According to PBEsol on HSE06 geometries, the F(O)-F(O) complex in rutile TiO2 (charge 0, spin 1, about C2 symmetry, nucleus: O with 3 Ti at 1.87 to 2.02 Å, 2.02 Å from the atom with the most spin, mean of 2 alike) has a ¹⁷O isotropic hyperfine coupling constant of 2.01 MHz, a ¹⁷O anisotropic hfi parameter (A∥ − a)/2 of -0.82 MHz and a spin-up minus spin-down electron count in the atom's Voronoi cell of 0.010 electrons. At the HSE06 on r²SCAN geometries level, In2O3 (Ia-3) with B on 6.25% of the In sites (1.9×10²¹ cm⁻³) (periodic array of neutral dopants, site beside 6 O, at the undoped r2SCAN lattice, site symmetry 1, no spin-orbit coupling) (remark: not checked against measurements; another form is close in energy, and other methods may prefer it) shows a change in VBM energy due to doping, with the host atom cores as reference of 0.066 eV, a retained spectral weight at the valence band maximum (VBM) of 72 %, a B contribution to the valence band maximum of 0.0 %, a ΔE_CBM (doped minus undoped, host cores aligned) of 0.096 eV, a CBM spectral weight of 90 % and a B-projected weight of the conduction-band edge of 0.7 %. At the ωB97M(2) with measured sublimation enthalpies and rev-vdW-DF2's formation energy of the solid level, the reaction Ti(N(CH3)2)2Cl2(g) + 2 SiH3N(CH3)2(g) → TiSi2(s) + 4 CH3NCH2(g) + 4 H2(g) + 2 HCl(g) (remark: the same calculation in ωB97M-V missed its lab check) shows a change in enthalpy on reaction, ΔH, at 298 K of 6.26 eV. At the ωB97X-D3(BJ) level, O + Nb(CH3)3Cl2 → OH + Nb(CH2)(CH3)2Cl2 (abstraction, gas phase) (remark: a species has a lower, rearranged form) shows a Hirshfeld atomic charge of niobium in product 1 of 0.76 e. According to r²SCAN ΔSCF, the S(O)-H(i) complex in monoclinic HfO2 (charge +3, on the O site with 3 Hf at 2.04 to 2.14 Å, atom: Hf with 6 O at 2.02 to 2.30 Å and 1 S at 2.50 Å, 2.3 Å from the defect) (remark: such values missed their lab check, which had only other elements; the frozen core may make Hf's shifts 10 to 20% too large) has a ΔBE(Hf 4f) vs. defect-free bulk of 0.63 eV, an initial-state term of ΔEB(Hf 4f) (defective minus perfect crystal) of 0.76 eV and a core-hole screening component of the hafnium 4f XPS chemical shift vs. the defect-free crystal of -0.13 eV. According to PBEsol, the Co(6-1-50) surface (No. 194) (unreconstructed stepped surface, (10-10) terraces with closely spaced top two planes, PBEsol minimum-energy edge termination with 7-fold coordinated Co as its least coordinated atom) (remark: not checked against measurements) has a WF of 4.7 eV. Experiment gives Co (hcp, P63/mmc) a work function of 5 eV. According to r²SCAN+rVV10, the removal of one surface atom as SiF4(g) on siloxane-bridged (0001) surface of α-quartz SiO2, initially bare, after substitution of 2 F for each of 2.8 O atoms per nm² (1.44 nm² slab cell) (remark: not checked against measurements; an upper bound) has a removal energy at the easiest site found, with any ligands taken from the surface of 6.98 eV. At the r²SCAN+rVV10 level, the band of the symmetric Ir-O stretch of O bonded to three Ir (one mode per cell) at the reacting site after the step OH* → O* + H* (earlier: OH is adsorbed alone) on clean Ir(111) (1.0 nm² per periodic cell) (remark: such values missed their lab check in r2SCAN+rVV10; the product may have lower forms) shows a vibrational frequency in the harmonic approximation of 534 cm-1 and a harmonic band position after H → D exchange of 534 cm-1. At the r2SCAN level, Mn on Mg's site in MgO (Fm-3m) (net spin 3 μB at charge +2 and 4 μB at charge +1) (remark: the carrier changes its orbital on the way; such barriers missed their lab check, and real ones can be far lower) shows a Marcus barrier for conduction-band electron capture by the +2 charge state of 1.32 eV, a classical hole capture barrier at charge +1 from the configuration coordinate diagram of 0.00 eV and a ΔEb for h⁺ capture (Marcus), initial charge state +1 of 0.00 eV. According to DD-r²SCAN, the Ga(Si)-V(Ge) complex in zinc-blende Si0.5Ge0.5 (ordered compound, not a random alloy, M_tot(q = +1) = 0 μB, M_tot(q = 0) = 1 μB) (remark: the same atoms are lower as another defect) has an E(+1/0) - E_VBM of 0.06 eV and an E_CBM - E(+1/0) of 1.03 eV. According to LDA, P21/c Hf0.5Zr0.5O2 with 6.25% of the cations replaced by Ba and 12.5% by Nb (fully relaxed, single Hf13Zr13Nb4Ba2O64 SQS) (remark: not checked against measurements; the monoclinic phase is strongly distorted) has an energy difference from the polar Pca2_1 phase, E − E(Pca2_1) of -47.5 meV per formula unit. According to rev-vdW-DF2, the reaction Al(C2H5)I2* → Al(C2H5)I* + I* on Al/Cu-terminated η2-CuAl(001) (axes b < c < a) has a transition-state Al–I bond length for the bond being broken of 3.45 Å, a TS imaginary mode frequency with a frozen slab (absolute value) of 35 cm-1, a net adsorbate charge at the transition state from Bader analysis of -0.45 e and a ZPE correction to Ea,fwd of -0.01 eV.